DFT results

| crystal | symmetry | system | method | remark | result |
|---|---|---|---|---|---|
| Fe3Sn | - | (10-10)-oriented slab, ca. 9 Å thick, outermost tin exchanged for germanium | HSE | - | net magnetization 2.1 μB/atom |
| Pt2Au (110) surface | I4/mmm, No. 139 | film 5.9 angstroms in thickness | HSEsol | doubtful: it includes the strain energy of another functional's geometry | E_surf 1.9 J/m² |
| Mg4Ag4Bi3Sb | I4mm, No. 107 | - | r²SCAN | - | cell volume per atom 23 Å^3/atom |
| Au3Cu7Ga4 | P-1, No. 2 | neutral Au antisite on the Ga site (AuGa) (next to 4 Au and 6 Cu), 28-atom supercell, referenced to the pure elements | HSE | doubtful: it includes the strain energy of another functional's geometry | energy of formation 0.3 eV |
| ZrCu2Ga | Fm-3m, No. 225 | - | HSE | - | computed band gap 0.0 eV |
| Fe3Ge | Pm-3m | Be substituting for Fe, 1 in 24 | PBEsol+DMFT | - | largest screened d-shell local moment in the paramagnetic phase 1.811 Bohr magnetons; maximum short-time (τ = 0) d-shell moment 2.339 Bohr magnetons |
| Mg6RhAg2 (0001) surface | P-3m1, No. 164 | film 8.7 angstroms in thickness | r²SCAN+SOC | - | E_surf 1.0 J/m² |
| Sr3CaPt2Cu2Al8 | Cm | - | r²SCAN+SOC | doubtful: it includes the strain energy of another functional's geometry | E_form -0.6 eV/atom |
| CsRu2AsP | Cmcm, No. 63 | - | HSE | - | K0 49 GPa |
| Fe4Ni | R-3m | (10-11) surface, 8.4 Å film | SOGGA | - | net magnetization 2.3 μB/atom |
| lithium oxide (Li2O) | Fm-3m, No. 225 | P replacing O (PO), 1 out of 16 | r²SCAN+D3(BJ) | - | net spin magnetic moment per cell 1 Bohr magnetons; maximum spin magnetic moment on a single atom 0.395 Bohr magnetons |
| KMnTe2 (100) surface | I-4m2, No. 119 | film 10.7 angstroms in thickness | GGA-PBEsol | - | D(E) averaged from about 0.2 eV below to about 0.2 eV above EF 0.405 states/eV per atom; spin polarization P close to the Fermi level 60.26 %; maximum spin magnetic moment on a single atom 3.885 Bohr magnetons |
| NiAgZn4 (100) surface | C2/m, No. 12 | film 4.3 angstroms in thickness | r²SCAN | - | electron work function 3.8 eV |
| InGa6P5As2 | R3m | neutral P vacancy (site 5 of 5), 42-atom cell | r²SCAN+D3(BJ)-ATM | doubtful: the moment doesn't fit the electron count, so bands are partly filled on this k-mesh | computed highest occupied to lowest unoccupied eigenvalue gap 0.000 eV |
| Ba2Ga3Si | Fmmm | Ge substituting for Si, 1 in 4 | r²SCAN+SOC | - | D(E) averaged from about 0.4 eV below to about 0.4 eV above EF 0.415 states/eV per atom |
| La2Pd2Sn (100) surface | P4/mbm, No. 127 | film 11.7 angstroms in thickness | GGA-PBEsol | - | electron work function 2.7 eV |
| Ti3MoAlCo | Amm2 | - | PET-OMat-S (machine-learned potential) | - | isotropic aggregate VS 3.119 km s⁻¹; Debye characteristic temperature from elastic data 420.2 K |
| AgCu19 | P-1, No. 2 | Ni replacing Cu (NiCu) (site 9 of 10), 1 out of 38 | HSE | - | substitution energy 0.2 eV |
| CaZr4Zn5 | P4/mmm | - | r²SCAN | - | unit-cell parameter a 3.383 angstrom; lattice constant c 16.85 angstrom; density 6.302 g/cm³; mean distance to the closest neighbouring atom 2.887 angstrom; shortest interatomic distance 2.822 angstrom |
| CeNiGa6 | P4/mmm, No. 123 | neutral Ni antisite on the Ga site (NiGa) (next to 5 Ga), 32-atom supercell, referenced to the pure elements | r²SCAN | doubtful: it includes the strain energy of another functional's geometry | energy of formation -0.9 eV |
| ZrNbCN | Pmm2, No. 25 | - | r²SCAN+rVV10 | - | D(E) averaged from about 0.4 eV below to about 0.4 eV above EF 0.315 states/eV per atom |
| PuSb | Fm-3m | (001) surface, 15.4 Å film | PBEsol+SOC | - | E_surf 0.8 J/m² |
| Ag4Cl3Br | I-42m, No. 121 | Se replacing Cl (SeCl) (site 2 of 2), 1 out of 12 | r²SCAN+D3(BJ)-ATM | doubtful: it includes the strain energy of another functional's geometry | substitution energy 1.7 eV |
| LaPtGa2Al (100) surface | Imm2, No. 44 | film 8.5 angstroms in thickness | r²SCAN+SOC | doubtful: it includes the strain energy of another functional's geometry | E_surf 1.3 J/m² |